Calculated properties

formula; symmetry; method; elastic modulus c44 [GPa]; elastic modulus c55 [GPa]; elastic modulus c66 [GPa]; elastic modulus c14 [GPa]; elastic modulus c15 [GPa]; elastic modulus c16 [GPa]
CaBr₂·4H₂O; P1̄; r2SCAN+rVV10; 16.6; 10.2; 11.4; 1.8; 5.6; 6.3